DFT results

Si dangling bond with mixed back-bonding (two C, one N) near nitrided-SiO₂-covered 4H-SiC(112̄0), 0.6 Å into the 4H-SiC from interface 1, total charge 0, reaction: Si• + NH3 → Si-NH2 + H by LC-ωPBE (remark: one path at one site in one model; the bonds that change differ from those named; not checked against measurements) → ΔE_IS vs. DB⁰ + NH₃(g) -0.34 eV, energy at the top of the minimum-energy path relative to the unreacted neutral dangling bond and isolated NH₃ 1.04 eV, formation energy of the final state from the neutral dangling bond and gas-phase NH₃ 0.50 eV
AsGaIn≡As• centre near the interface of Al₂O₃ on As-terminated In₀.₅Ga₀.₅As(001), 1.4 Å into the In0.5Ga0.5As from interface 2, the lower As-terminated (001) face of In0.5Ga0.5As against Al2O3, total charge 0, reaction: As• + NH3 → As-NH2 + H by HISS (remark: one path at one site in one model; the bonds that change differ from those named; the released atom ends up bonded, not free; not checked against measurements) → ΔE_IS vs. DB⁰ + NH₃(g) -0.89 eV, energy at the top of the minimum-energy path relative to the unreacted neutral dangling bond and isolated NH₃ 0.11 eV
SiO2 on Si(110), Si dangling bond (backed by three Si, a centre of the Pb family) near the interface, 0.9 Å into the Si from interface 1, total charge 0, reaction: Si• + NH3 → Si-NH2 + H by HSE06 (remark: one path at one site in one model; the released atom ends up bonded, not free; an end point may not be fully relaxed; the path dips below its start; not checked against measurements) → ΔE_IS vs. DB⁰ + NH₃(g) 0.45 eV